Simulation summary

r²SCAN predicts that FePdB2 (Imma) (AFM, alternating (110) planes) has a density of electronic states g(E) within roughly 0.4 eV on either side of the Fermi level of 0.417 states/eV per atom and a maximum local spin moment of 1.595 Bohr magnetons.